Q: What does rev-vdW-DF2 give for the Mo(NH<sub>3</sub>)Cl<sub>4</sub>(ad) → Mo(HCl)(NH<sub>2</sub>)Cl<sub>3</sub>(ad) step on the Mo/N termination of β-Mo<sub>2</sub>N(001)?
A: The breaking N-H bond distance at the TS is 1.60 Å, the transition-state Cl–H distance for the bond being formed is 1.41 Å, the imaginary frequency of the transition state (magnitude, rigid slab) is 204 cm⁻¹, the q<sub>Bader</sub>(ads) at the TS is -1.11 e and the ΔE<sub>ZPE</sub>‡ for the forward reaction is -0.17 eV.

Q: What does rev-vdW-DF2 give for the reaction Ta((CH3)3CN)(N(CH3)2)(NH)* → Ta((CH3)3CN)(N(CH3)2)N* + H* on N-terminated ε-TaN(10-11)?
A: The breaking N-H bond distance at the TS is 1.32 Å, the imaginary frequency of the transition state (magnitude, rigid slab) is 1302 cm⁻¹, the q<sub>Bader</sub>(ads) at the TS is -0.62 e and the ΔE<sub>ZPE</sub>‡ for the forward reaction is -0.14 eV.

Q: What does rev-vdW-DF2 give for dissociation of adsorbed CHNH into HCN* and H* on Si-terminated NbSi<sub>2</sub>(10-12) (remark: the surface itself rearranges)?
A: The breaking N-H bond distance at the TS is 1.48 Å, the imaginary frequency of the transition state (magnitude, rigid slab) is 1288 cm⁻¹, the q<sub>Bader</sub>(ads) at the TS is -1.58 e and the ΔE<sub>ZPE</sub>‡ for the forward reaction is -0.22 eV.

Q: What does rev-vdW-DF2 give for Hf(NH<sub>2</sub>)* → Hf(NH)* + H* on Hf/N-terminated HfN(100) (remark: the program warned about an electronic state; the barrier may be too low, as DFT didn't follow the whole path)?
A: The breaking N-H bond distance at the TS is 1.37 Å, the imaginary frequency of the transition state (magnitude, rigid slab) is 1357 cm⁻¹, the q<sub>Bader</sub>(ads) at the TS is -0.13 e and the ΔE<sub>ZPE</sub>‡ for the forward reaction is -0.16 eV.

Task: estimate the rev-vdW-DF2 result for the reaction Ti(NH2)CpCl2* → TiCp(NH)Cl2* + H* on N/Ti-terminated TiN(100) (remark: further bonds break past the saddle).
Answer: breaking N-H bond distance at the TS 1.45 Å, imaginary frequency of the transition state (magnitude, rigid slab) 1094 cm⁻¹, q<sub>Bader</sub>(ads) at the TS -0.59 e and ΔE<sub>ZPE</sub>‡ for the forward reaction -0.17 eV

Task: estimate the rev-vdW-DF2 result for the reaction NH<sub>3</sub>* + O* → NH<sub>2</sub>* + OH* on the Co/Si-terminated CoSi<sub>2</sub>(110) surface (remark: the saddle has no imaginary mode on a rigid slab).
Answer: breaking N-H bond distance at the TS 2.17 Å, transition-state H–O distance for the bond being formed 1.00 Å, q<sub>Bader</sub>(ads) at the TS -1.58 e and ΔE<sub>ZPE</sub>‡ for the forward reaction -0.08 eV

Q: What does rev-vdW-DF2 give for the reaction of adsorbed NH<sub>2</sub> with adsorbed O to form adsorbed NH and adsorbed OH on the Al-terminated (110) facet of Al<sub>3</sub>Ti?
A: The breaking N-H bond distance at the TS is 1.45 Å, the transition-state H–O distance for the bond being formed is 1.16 Å, the imaginary frequency of the transition state (magnitude, rigid slab) is 903 cm⁻¹, the q<sub>Bader</sub>(ads) at the TS is -2.55 e and the ΔE<sub>ZPE</sub>‡ for the forward reaction is -0.16 eV.

Task: estimate the rev-vdW-DF2 result for the elementary step N<sub>2</sub>H<sub>4</sub>* + F* → NH<sub>2</sub>NH* + HF* on Mo(111).
Answer: breaking N-H bond distance at the TS 1.99 Å, transition-state H–F distance for the bond being formed 0.99 Å, imaginary frequency of the transition state (magnitude, rigid slab) 403 cm⁻¹, q<sub>Bader</sub>(ads) at the TS -0.67 e and ΔE<sub>ZPE</sub>‡ for the forward reaction -0.10 eV

Task: estimate the rev-vdW-DF2 result for the reaction N2H4* → NH2NH* + H* on Ru(0001) precovered with 0.6 cymene per nm² (1.59 nm² cell, cymene: p-cymene).
Answer: breaking N-H bond distance at the TS 1.50 Å, imaginary frequency of the transition state (magnitude, rigid slab) 1239 cm⁻¹, q<sub>Bader</sub>(ads) at the TS -0.19 e and ΔE<sub>ZPE</sub>‡ for the forward reaction -0.26 eV

Task: estimate the rev-vdW-DF2 result for the reaction NH* + O* → OH* + N* on Rh(111).
Answer: breaking N-H bond distance at the TS 1.29 Å, transition-state H–O distance for the bond being formed 1.30 Å, imaginary frequency of the transition state (magnitude, rigid slab) 1636 cm⁻¹, q<sub>Bader</sub>(ads) at the TS -1.16 e and ΔE<sub>ZPE</sub>‡ for the forward reaction -0.15 eV

Q: What does rev-vdW-DF2 give for NH<sub>3</sub>* → NH<sub>2</sub>* + H* on Co/Si-terminated CoSi(100)?
A: The breaking N-H bond distance at the TS is 1.33 Å, the imaginary frequency of the transition state (magnitude, rigid slab) is 988 cm⁻¹, the q<sub>Bader</sub>(ads) at the TS is -0.27 e and the ΔE<sub>ZPE</sub>‡ for the forward reaction is -0.17 eV.

Q: What does rev-vdW-DF2 give for the reaction CH3C(N)NH2* → CH3C(N)NH* + H* on Co(0001)?
A: The breaking N-H bond distance at the TS is 1.45 Å, the imaginary frequency of the transition state (magnitude, rigid slab) is 1275 cm⁻¹, the q<sub>Bader</sub>(ads) at the TS is -0.77 e and the ΔE<sub>ZPE</sub>‡ for the forward reaction is -0.22 eV.